DFT results

Within PBEsol, the band of the bend of CH bonded to two C and Ru (mixed with the Si-O stretch of OH bonded to Ru and Si; the 5th highest in wavenumber of 5 such; 6 modes per cell) at the reacting site before the step O-Ru(C5H5)* + H2O + H2O → O-Ru(OH)* + CpH + H2O (earlier: RuCp2 binds at O-H and loses Cp as CpH) on SiO₂(101) (α-cristobalite, 4.9 single silanols/nm²) (1.6 nm² cell) (remark: not checked against measurements; rough, from few k-points) is found to have a per-cell infrared absorption intensity summed over x and y in the surface plane of 190 km/mol.